Task: estimate the GGA-PBEsol result for K3HCl2 (P-3m1) (remark: without LO-TO splitting).
Answer: maximum zone-center phonon frequency (no LO-TO splitting) 612 cm-1

Task: estimate the MACE-MPA-0+D3(BJ) (machine-learned potential) result for AlAsLaP (R3m, rhombohedral) (in the unit cell of TlAlPAs) (remark: without LO-TO splitting).
Answer: maximum zone-center phonon frequency (no LO-TO splitting) 486 cm-1